Simulation summary

Task: estimate the transition-state theory on rev-vdW-DF2//r2SCAN+rVV10 result for the reaction [C6H6N]* + CoCp(CO)2 → C5H5* + [C6H6N]Co(CO)2 (CoCp(CO)2 = dicarbonyl(cyclopentadienyl)cobalt) at a full inhibitor layer of aniline (bound by aniline → C6H6N* + ½ H2; 5.4 per nm²) on bare Cu(111) (1.48 nm² cell, gas at 10 Pa) (remark: not checked against measurements; from a constrained structure, not a true saddle; the top may be a constrained point on the way into the layer; with estimated vibrations).
Answer: log10 of the rate constant of the reaction from the adsorbed state in s⁻¹ (250 °C) -57.0

Task: estimate the transition-state theory on rev-vdW-DF2//r2SCAN+rVV10 result for bis(cyclopentadienyl)dimethylhafnium adsorbed on a full inhibitor layer of aniline (bound by aniline → C6H6N* + ½ H2; 1.9 per nm²), less one molecule per cell, on bare Ru(0001) (1.57 nm² cell) (remark: not checked against measurements; with estimated vibrations).
Answer: Arrhenius activation energy of molecular desorption (250 °C) 1.51 eV, log10 of the rate constant of molecular desorption in s⁻¹ (150 °C) 2.3, log10 of the rate constant of molecular desorption in s⁻¹ (250 °C) 5.8 and log10 of the rate constant of molecular desorption in s⁻¹ (350 °C) 8.1

Task: estimate the transition-state theory on optB88-vdW//r2SCAN+rVV10 result for the reaction [C4H9S]* + HfCp2Cl2 → Cl* + [C4H9S]Hf(C5H5)2Cl (HfCp2Cl2 = dichlorobis(cyclopentadienyl)hafnium) at a full inhibitor layer of butanethiol (bound by BuSH → C4H9S* + ½ H2; 6.1 per nm²) on bare W(110) (1.48 nm² cell, gas at 10 Pa) (remark: not checked against measurements; an inhibitor lifts off the surface, over an unknown barrier; from a constrained structure, not a true saddle; the final products' energy is unknown; with estimated vibrations).
Answer: log10 of the net rate per site in s⁻¹, ignoring competing reactions (150 °C) -67.8, log10 of the net rate per site in s⁻¹, ignoring competing reactions (250 °C) -55.2 and log10 of the net rate per site in s⁻¹, ignoring competing reactions (350 °C) -46.6

Q: What does transition-state theory on ωB97M-V//r2SCAN+rVV10 give for the reaction Hf(NEtMe)4 → Hf(NEtMe)3* + NEtMe* (with further changes of bonds; Hf(NEtMe)4 = tetrakis(ethylmethylamido)hafnium) on (1̄11) facet of monoclinic HfO₂ bearing 2.3 terminal and 2.3 bridging hydroxyl (OH) groups per square nanometer (1.31 nm² slab cell, gas phase at 10 Pa) (remark: r2SCAN+rVV10 missed its lab check on sticking probabilities; crowded by its periodic images; other bonds change too; the product can fall back, so it assumes a further step that takes 1 s; with estimated vibrations)?
A: The log10 of the net rate per site in s⁻¹, ignoring competing reactions (150 °C) is 3.5, the log10 of the net rate per site in s⁻¹, ignoring competing reactions (250 °C) is 4.0, the log10 of the net rate per site in s⁻¹, ignoring competing reactions (350 °C) is 3.9 and the log10 of the net rate per site in s⁻¹, ignoring competing reactions (450 °C) is 1.0.

Q: What does transition-state theory on optB88-vdW//r2SCAN+rVV10 give for the reaction [C5H4N]* + Mo(CO)6 → [C5H4N]Mo(CO)5* + CO at a full inhibitor layer of pyridine (bound by pyridine → C5H4N* + ½ H2; 4.5 per nm²), less one molecule per cell, on bare TiN(100) (1.78 nm² cell, gas at 10 Pa) (remark: not checked against measurements; from a constrained structure, not a true saddle; its electronic state is in doubt; the final products' energy is unknown; with estimated vibrations)?
A: The log10 of the net rate per site in s⁻¹, ignoring competing reactions (150 °C) is -44.2, the log10 of the net rate per site in s⁻¹, ignoring competing reactions (250 °C) is -36.2 and the log10 of the net rate per site in s⁻¹, ignoring competing reactions (350 °C) is -30.6.

Task: estimate the rev-vdW-DF2//r2SCAN+rVV10 result for H2 adsorbed on Si(100)-(2×1), with one H on each dimer atom, carrying the product of MoOF4 → MoOF4* (with new covalent bonds, with further changes of bonds) (surface cell area 1.18 nm²) (remark: not checked against measurements; the precursor's own reaction is doubtful).
Answer: molecular adsorption energy (negative if bound) -0.05 eV

Q: What does transition-state theory on rev-vdW-DF2//r2SCAN+rVV10 give for the reaction O-H* + Y(MeCp)3 → O-Y(MeCp)2* + MeCpH (Y(MeCp)3 = tris(methylcyclopentadienyl)yttrium) at a full inhibitor layer of (dimethylamino)trimethylsilane (bound by SiMe3(NMe2) + H* → SiC3H9* + C2H7N; 2.8 per nm²) on amorphous SiO2 with 4.1 OH per nm² (1.45 nm² cell, gas at 10 Pa) (remark: not checked against measurements; a spectator ligand has slipped on or left its metal; one patch of a glass that a learned potential made; the slab has a lower form; with estimated vibrations)?
A: The Arrhenius activation energy of the reaction from the adsorbed state (250 °C) is 3.25 eV, the log10 of the rate constant of the reaction from the adsorbed state in s⁻¹ (250 °C) is -19.7 and the log10 of the reaction probability per collision (250 °C) is -32.4.

Q: What does r2SCAN+rVV10 give for MoO2Cl2 adsorbed on a full inhibitor layer of pyridine (bound by pyridine → C5H4N* + ½ H2; 5.2 per nm²) on bare cubic TaN(100), distorted (1.54 nm² cell) (remark: the adsorbed precursor is ionized, so this holds only at about one per cell; the ideal slab's distortion is peculiar to this cell; the reference layer relaxed to a lower form)?
A: The shortest distance from the molecule's Mo to an inhibitor's H is 2.94 Å and the net Bader charge of the adsorbed molecule is -0.71 e.

Task: estimate the optB88-vdW//r2SCAN+rVV10 result for the reaction Si-H* + MoF6 → Si-F* + MoHF5 on 4H-SiC(0001), with one H on each top Si atom (0.98 nm² cell) (remark: r2SCAN+rVV10 missed its lab check on barriers; an electron probably moves on adsorption; on the hexagonally stacked one of this polytype's two terraces).
Answer: activation barrier (from the adsorbed state) 1.36 eV

Task: estimate the optB88-vdW//r2SCAN+rVV10 result for MoCl5 adsorbed on a full inhibitor layer of phenylphosphonic acid (bound by PhPO3H2 → PC6H6O3* + ½ H2; 2.0 per nm²) on bare Mo(110) (1.54 nm² cell) (remark: not checked against measurements; the adsorbed precursor is ionized, so this holds only at about one per cell).
Answer: molecular adsorption energy (negative if bound) -2.57 eV

Task: estimate the transition-state theory on r2SCAN+rVV10 result for the reaction O-H* + Ru(EtCp)2 → O-Ru(EtCp)* + EtCpH (Ru(EtCp)2 = bis(ethylcyclopentadienyl)ruthenium) at a full inhibitor layer of aniline (bound by aniline + OH* → C6H6N* + H2O; 4.9 per nm²) on hydroxylated w-ZnO(0001) with 5.6 bridging OH nm⁻² (1.44 nm² slab cell, gas phase at 10 Pa) (remark: not checked against measurements; from a constrained structure, not a true saddle; the polar slab has an unscreened field; with estimated vibrations).
Answer: log10 of the prefactor of the reaction from the adsorbed state in s⁻¹ (250 °C) 12.9 and log10 of the rate constant of the reaction from the adsorbed state in s⁻¹ (250 °C) -80.8

Task: estimate the transition-state theory on HSE06-D3(BJ)//r2SCAN+rVV10 result for tris(acetylacetonato)ruthenium adsorbed on a-Al₂O₃ with an OH site density of 7.2 sites/nm² (2.22 nm² slab cell, gas phase at 10 Pa) (remark: not checked against measurements; a lower, reacted state exists; one patch of a glass that a learned potential made; the slab has a lower form).
Answer: log10 of the equilibrium fractional coverage by the intact molecule, ignoring reactions (250 °C) -1.9

Q: What does HSE06-D3(BJ)//r2SCAN+rVV10 give for the reaction N-[C6H12BO2]* + Ru(EtCp)2 → N-Ru(EtCp)* + [C6H12BO2]EtCp (Ru(EtCp)2 = bis(ethylcyclopentadienyl)ruthenium) at a full inhibitor layer of pinacolborane (bound by HBpin + H* → BC6H12O2* + H2; 1.7 per nm²), less one molecule per cell, on amorphous Si₃N₄ surface with 4.3 NH₂ nm⁻² and 4.3 NH nm⁻² (surface cell area 1.16 nm²) (remark: not checked against measurements; from a constrained structure, not a true saddle; its edge-sharing tetrahedra may be unusually reactive; one patch of a glass that a learned potential made; the slab has a lower form)?
A: The transition-state energy (relative to the separated reactants) is 5.27 eV and the activation barrier (from the adsorbed state) is 6.52 eV.

Q: What does HSE06-D3(BJ)//r2SCAN+rVV10 give for MoOCl4 adsorbed on H-terminated Ge(100)-(2×1), one H per surface dimer atom (surface cell area 1.28 nm²) (remark: not checked against measurements; an electron probably moves on adsorption; its electronic state is in doubt)?
A: The molecular adsorption energy (negative if bound) is -1.19 eV.

Task: estimate the transition-state theory on HSE06-D3(BJ)//r2SCAN+rVV10 result for H2 adsorbed on AlN(0001), with NH2 on three in four of the top Al atoms and NH3 on the rest, carrying the product of Mo(MeCp)(CO)2(NO) → Mo(MeCp)(CO)(NO)* + CO (1.00 nm² slab cell, gas phase at 10 Pa) (remark: not checked against measurements; the polar slab has an unscreened field).
Answer: log10 of the equilibrium fractional coverage by the intact molecule, ignoring reactions (250 °C) -6.8

Q: What does transition-state theory on r2SCAN+rVV10 give for the reaction C4H12NOSi* + H* → C4H13NOSi at a full inhibitor layer of bis(dimethylamino)dimethylsilane (bound by SiMe2(NMe2)2 + H* → SiC4H12N* + C2H7N; 2.0 per nm²) on a-MoO₃ surface (4.1 OH nm⁻²) representing the native oxide of molybdenum (surface cell area 1.46 nm²) (remark: this method missed its lab check on layers' densities and losses; one patch of a glass that a learned potential made)?
A: The Arrhenius activation energy of the forward reaction (250 °C) is 1.56 eV, the log10 of the prefactor of the forward reaction in s⁻¹ (250 °C) is 13.3 and the log10 of the rate constant of the forward reaction in s⁻¹ (250 °C) is -1.7.

Q: What does optB88-vdW//r2SCAN+rVV10 give for the reaction C2H5O* → C2H4O + H* at a full inhibitor layer of ethanol (bound by EtOH → C2H5O* + ½ H2; 5.4 per nm²) on bare Co(0001) slab (surface cell area 1.47 nm²) (remark: r2SCAN+rVV10 missed its lab check on layers' densities and losses)?
A: The activation barrier is 1.08 eV, the reaction energy (to the adsorbed products) is 0.77 eV, the reaction energy (to the separated products) is 1.22 eV and the desorption energy of the gaseous product is 0.45 eV.

Task: estimate the transition-state theory on HSE06-D3(BJ)//r2SCAN+rVV10 result for the reaction Ru(acac)(CO)2* + H2 → RuH(CO)2* + Hacac on Cu2O(100) with 5.6 bridging OH per nm² (a model of copper's native oxide), carrying the product of O-H* + Ru(acac)2(CO)2 → O-Ru(acac)(CO)2* + Hacac (1.43 nm² slab cell, gas phase at 10 Pa) (remark: not checked against measurements; a lower path may exist; the precursor's own reaction is doubtful; the reference surface relaxed to a lower form; the surface rearranged as it relaxed).
Answer: Arrhenius activation energy of the reaction from the adsorbed state (250 °C) 1.34 eV, log10 of the rate constant of the reaction from the adsorbed state in s⁻¹ (250 °C) -0.3, log10 of the reverse rate constant in s⁻¹ (250 °C) -1.9 and log10 of the reaction probability per collision (250 °C) -7.5

Q: What does transition-state theory on r2SCAN+rVV10 give for the reaction Ru(tmm)(CO)3 → Ru(tmm)(CO)2* + CO* (Ru(tmm)(CO)3 = tricarbonyl(trimethylenemethane)ruthenium) at a full inhibitor layer of butanethiol (bound by BuSH → C4H9S* + H*; 4.4 per nm²) on unpassivated (010)-oriented NiSi (Pnma axes, with b the smallest lattice constant) (1.13 nm² slab cell, gas phase at 10 Pa) (remark: not checked against measurements; a by-product's leaving isn't counted; the product can fall back, so it assumes a further step that takes 1 s; the slab has a lower form; with estimated vibrations)?
A: The log10 of the net rate per site in s⁻¹, ignoring competing reactions (150 °C) is -32.6, the log10 of the net rate per site in s⁻¹, ignoring competing reactions (250 °C) is -29.4 and the log10 of the net rate per site in s⁻¹, ignoring competing reactions (350 °C) is -27.2.